Computed values

According to r²SCAN, CeBaK2O4 in P2/m has a mh* (13° from a) of 1.3 m_0, a hole effective mass at 13° from the normal to the ab plane of 13 m_0 and a hole effective mass along the b axis of 22 m_0.
According to r²SCAN, SnHf3O8 in P2 has a hole effective mass along the b axis of 2.2 m_0, a m* of holes at 35° from the c-axis of 5.2 m_0 and a hole effective mass mh* at 35° from the (100) normal of 6.0 m_0.
According to r²SCAN+rVV10, ScBiTl2S4 in P2/m has a hole effective mass perpendicular to the ab plane of 0.29 m_0, a m*h,a of 0.71 m_0 and a hole effective mass along the b axis of 0.82 m_0.
At the r²SCAN level, Sn2Pt2TiZr in Pm shows a mh* (9° from a) of 0.99 m_0, a hole effective mass along the b axis of 1.1 m_0 and a hole effective mass at 9° from the normal to the ab plane of 1.1 m_0.
At the r²SCAN level, matlockite-type SrClF in P4/nmm shows a hole effective mass mh* in the (001) plane of 5.0 m_0 and an effective hole mass along the crystallographic c axis of 7.7 m_0.
At the r²SCAN+rVV10 level, C20H14N2 in P-1 shows a hole mass mh at 18° off the b-axis of 4.7 m_0 and a hole effective mass at 10° from [1−11] of 16 m_0.
At the r²SCAN+rVV10 level, GaSe2 in P-1 shows a hole mass mh at 10° off the b-axis of 0.89 m_0, a mh* (11° from a) of 1.5 m_0 and a hole effective mass at 4° from the normal to the ab plane of 20 m_0.
At the r²SCAN+U level, CrBa2O4 in P2_1/c shows a m*h,a of 4.6 m_0, a hole effective mass along the b axis of 17 m_0 and a hole effective mass perpendicular to the ab plane of 32 m_0.
According to r²SCAN+rVV10, In2Mg2S5 in R3m has a hole effective mass mh* in the (001) plane of 1.8 m_0 and an effective hole mass along the crystallographic c axis of 10 m_0.
At the r²SCAN+rVV10 level, (C6H6O2)(C10H2N4) in P-1 shows a mh* (3° from a) of 1.9 m_0 and a hole mass mh at 5° off the b-axis of 7.7 m_0.
At the r²SCAN level, Ra2Cu2CmNbO8 in P4/mmm shows a hole effective mass mh* in the (001) plane of 2.9 m_0.
According to r²SCAN, Rb2PbSe2O8 in R-3m has a hole effective mass mh* in the (001) plane of 2.1 m_0 and an effective hole mass along the crystallographic c axis of 21 m_0.
According to r²SCAN, samarium iodate (Sm(IO3)3) in P2_1/c has a m* of holes at 4° from the c-axis of 2.2 m_0, a hole effective mass along the b axis of 7.2 m_0 and a hole effective mass mh* at 4° from the (100) normal of 7.4 m_0.
According to r²SCAN+rVV10, Bi2TlRbCs2 in Ibam has a m*h,a of 0.56 m_0, an effective hole mass along the crystallographic c axis of 2.2 m_0 and a hole effective mass along the b axis of 4.7 m_0.
At the r²SCAN+rVV10 level, GaIn2Cl3 in P-1 shows a hole effective mass at 5° from [1−1−1] of 0.22 m_0, a hole effective mass mh* at 20° from the (100) normal of 0.41 m_0 and a [01−1] hole mass of 1.7 m_0.
At the r²SCAN+rVV10 level, CrPSe2S2 in C2/m shows a m*h,a of 1.8 m_0 and a hole effective mass along the b axis of 2.5 m_0.